Formula  Symmetry  System  Method  Result
Fe3Al2Si3  P-1  interstitial N  r2SCAN  effective volume of one added nitrogen atom 7.9 Å^3; change in the cell's net magnetic moment due to a single nitrogen interstitial 0.00 μB
tetragonal Sr3Ru4O12  I4/mmm  -  r2SCAN  enthalpy of formation -1.81 eV per atom
monoclinic Ba4Mg  C2/m  -  r2SCAN  magnetization M 0.02 μB/atom
orthorhombic Y3CuGe3  Imm2  -  r2SCAN  ρ 6.04 g/cm^3; energy relative to the most stable decomposition products 61 meV atom⁻¹; crystal binding energy relative to isolated atoms 4.81 eV per atom; Fermi-level density of states 0.50 per eV per atom
cubic FeZn6  Fm-3m  -  r2SCAN  modulus of elasticity in shear 43 GPa; Young's modulus E 113 GPa
LiCaSb  Pnma  (102) surface  r2SCAN+rVV10  surface energy σ 0.84 J/m2
Sm3Cu3Sb4  I-43d  -  HSE06  enthalpy of formation -0.93 eV per atom
rhombohedral HfNbC2(10-14) slab  R-3m  -  RPBE  E_ads(H) from RPBE 0.05 eV